Computed values

formula; symmetry; theory; result
InAlBSb3; P3m1; LDA; "single-crystal elastic constant C33 140.2 GPa; single-crystal elastic constant C44 28.06 GPa; Poisson's ratio (Hill) 0.282; Vickers hardness predicted by an empirical model 4.559 GPa; longitudinal sound velocity v_l (polycrystalline) 4.272 km s⁻¹; isotropic aggregate V_S 2.355 km s⁻¹"
GaAlNP; P-4m2; PBEsol; "single-crystal elastic constant C33 167.3 GPa; single-crystal elastic constant C44 83.40 GPa; Poisson's ratio (Hill) 0.280; Vickers hardness predicted by an empirical model 9.527 GPa; longitudinal sound velocity v_l (polycrystalline) 7.268 km s⁻¹; isotropic aggregate V_S 4.021 km s⁻¹"
SrMgAu2In2; P-3m1; PBEsol; "single-crystal elastic constant C33 63.78 GPa; single-crystal elastic constant C44 18.82 GPa; Poisson's ratio (Hill) 0.338; longitudinal sound velocity v_l (polycrystalline) 3.183 km s⁻¹; isotropic aggregate V_S 1.573 km s⁻¹; Debye characteristic temperature from elastic data 183.3 K"
Ag5Cu3; P4/mmm; PBEsol; "single-crystal elastic constant C33 143.8 GPa; single-crystal elastic constant C44 61.36 GPa; Poisson's ratio (Hill) 0.380; longitudinal sound velocity v_l (polycrystalline) 4.165 km s⁻¹; isotropic aggregate V_S 1.831 km s⁻¹; Debye characteristic temperature from elastic data 251.2 K"
HfZr4Cu; P4/mmm; PBEsol; "single-crystal elastic constant C33 139.6 GPa; single-crystal elastic constant C44 55.19 GPa; direction-averaged ω_p 3.833 eV; intraband plasma frequency ω_p (E ∥ ab) 4.116 eV; direction-averaged ρλ 11.37 10⁻¹⁶ Ω m²; resistivity–mean free path product in the basal plane 9.834 10⁻¹⁶ Ω m²"
Zr2In; P63/mmc; HSE06; "single-crystal elastic constant C33 209.9 GPa; single-crystal elastic constant C44 53.11 GPa; Poisson's ratio (Hill) 0.287; longitudinal sound velocity v_l (polycrystalline) 4.876 km s⁻¹; isotropic aggregate V_S 2.666 km s⁻¹; Debye characteristic temperature from elastic data 314.6 K"
Nb3Ag2; I4/mmm; HSE06; "single-crystal elastic constant C33 204.9 GPa; single-crystal elastic constant C44 58.04 GPa; Poisson's ratio (Hill) 0.327; longitudinal sound velocity v_l (polycrystalline) 4.936 km s⁻¹; isotropic aggregate V_S 2.502 km s⁻¹; Debye characteristic temperature from elastic data 320.8 K"
PtAu2Cu4; I4/mmm; PBEsol; "single-crystal elastic constant C33 196.8 GPa; single-crystal elastic constant C44 85.61 GPa; Poisson's ratio (Hill) 0.347; longitudinal sound velocity v_l (polycrystalline) 4.209 km s⁻¹; isotropic aggregate V_S 2.035 km s⁻¹; Debye characteristic temperature from elastic data 276.7 K"
ZnB2GeO6; R-3; B3LYP; "single-crystal elastic constant C33 227.1 GPa; single-crystal elastic constant C44 47.68 GPa; Poisson's ratio (Hill) 0.294; longitudinal sound velocity v_l (polycrystalline) 7.658 km s⁻¹; isotropic aggregate V_S 4.139 km s⁻¹; Debye characteristic temperature from elastic data 661.2 K"
Ti4AlC2Se; P-6m2; PBEsol; "single-crystal elastic constant C33 294.6 GPa; single-crystal elastic constant C44 130.8 GPa; Poisson's ratio (Hill) 0.183; longitudinal sound velocity v_l (polycrystalline) 8.042 km s⁻¹; isotropic aggregate V_S 5.007 km s⁻¹; Debye characteristic temperature from elastic data 692.2 K"
SrLaAg2Bi2; P-3m1; PBEsol; "single-crystal elastic constant C33 45.10 GPa; single-crystal elastic constant C44 27.01 GPa; Poisson's ratio (Hill) 0.288; longitudinal sound velocity v_l (polycrystalline) 3.054 km s⁻¹; isotropic aggregate V_S 1.666 km s⁻¹; Debye characteristic temperature from elastic data 181.8 K"
LuSc3O6; R3; PBEsol; "single-crystal elastic constant C33 236.2 GPa; single-crystal elastic constant C44 83.76 GPa; Poisson's ratio (Hill) 0.302; longitudinal sound velocity v_l (polycrystalline) 7.114 km s⁻¹; isotropic aggregate V_S 3.785 km s⁻¹; Debye characteristic temperature from elastic data 550.8 K"